According to DFT-HSE06, intermetallic YHfPt4Al2 in No. 187 (remark: doubtful: it includes the strain energy of another functional's geometry) has a formation energy per atom of -1.32 eV/atom.
According to DFT-HSE06, LaAgW2O8 (silver lanthanum tungstate) in No. 82 has a formation energy per atom of -2.29 eV/atom.
At the DFT-HSE06 level, KC (potassium carbide) in No. 71 shows a formation energy per atom of 0.22 eV/atom.
At the MS0 level, Sn4CO in P2/m shows a formation energy per atom of 0.21 eV/atom.
At the DFT-r2SCAN level, ordered PdAl0.25Ga0.75 in No. 229 shows a formation energy per atom of -0.64 eV/atom.
According to DFT-r2SCAN, intermetallic HfNbWAl9 in No. 42 has a formation energy per atom of -0.36 eV/atom.
According to DFT-r2SCAN, ordered Cd0.5Zn0.5S0.75Se0.25 in No. 156 has a formation energy per atom of -0.84 eV/atom.
At the DFT-HSE06 level, intermetallic MnAg8 in No. 139 (remark: not the ground state) shows a formation energy per atom of -0.01 eV/atom.